{"formula": "interfacial hydrogen interstitial in coincidence-matched Al3Sc(111)/Ti(0001)", "case": "one impurity atom per 0.87 nm², near-coincidence match of 1:4 surface cells, in-plane rotation 0°, misfit accommodated by straining the titanium -1.6% and -1.6%", "xc": "DFT-r2SCAN", "remark": "not checked against measurements; an idealized interface, with no sites tried inside the Ti; the conductor would break within itself first", "free-surface segregation energy from an interstitial site in bulk Al3Sc (negative if bound) (solute on the Ti fracture surface) [eV]": -1.92}
{"formula": "the reaction CH3NH* → CH2NH* + H* on Al-terminated RuAl(100)", "xc": "rev-vdW-DF2", "remark": "not checked against measurements", "ΔE_rxn (species adsorbed separately) [eV]": 0.62}